Cl6Ga2HgIn2 (No. 2); r2SCAN+rVV10; zz component of the Hg electric-field-gradient tensor in its principal axis system: -3.02 ×10²¹ V/m²; quadrupole asymmetry parameter for mercury: 0.81; absolute value of eQV_zz/h at the mercury nucleus: 28.3 MHz; highest ν_NQR(Hg): 15.6 MHz
Cu3Au-type Ni3Sn, neutral Sn vacancy (V_Sn), μ_Sn at the Sn-rich limit; r2SCAN (remark: ends as Ni on Sn's site, 4.5 Å from a vacancy of Ni); energy of formation: 2.34 eV